[HSE] GaAlPt₅ (space group No. 123): volume = 16 Å³/atom